DFT results

Calculations on SnSiO4 [F-43m] with DFT (PBE) yield an a-axis lattice constant of 8.179 Å, a D_calc of 2.559 g/cm^3 and an average distance from each atom to its closest neighbor of 1.671 Å.
With DFT (PBEsol), we obtain for orthorhombic Fe2CoPd [Cmcm, No. 63] an average DOS within approximately ±0.2 eV of the Fermi level of 0.714 states/eV per atom, a spin polarization near EF of -56.69 % and a maximum local spin moment of 2.683 Bohr magnetons.
With DFT-LDA, we obtain for a sheet of ZrPtSe3Te (+2% biaxial strain in its plane) a work function of 4.84 eV.
Calculations on orthorhombic SrPbTi2O6 [Pmm2, No. 25] with DFT (PBEsol) yield a V/N of 12.1 Å^3/atom.
With DFT (PBEsol), we obtain for 2H delafossite CuAlO2 a lowest zone-center optical phonon frequency (negative if imaginary) of 72.51 cm⁻¹.
Calculations on monoclinic SrAl6HfO12 [C2, No. 5] ((001) in-plane biaxial strain of -1.5%) with DFT (PBE) yield a largest O–ligand distance in the first coordination shell of 1.834 Å and an out-of-plane strain ε⊥ for the (001) orientation of 0.351 %.
Calculations on tetragonal AgNi [P4/mmm, No. 123] (+2.4% strain along the [001] axis, no transverse cell relaxation) with DFT (r2SCAN) yield an average DOS within approximately ±0.2 eV of the Fermi level of 1.026 states/eV per atom, a Fermi-surface average of vF of 3.502 10⁵ m/s, a spin polarization near EF of -67.31 % and a maximum local spin moment of 0.443 Bohr magnetons.
Calculations on tetragonal Ti4Nb3Al9 [P4/mmm, No. 123] ((001) in-plane biaxial strain of -2%) with PET-OMAD-S (machine-learned potential) yield a V/N of 15.6 Å^3/atom.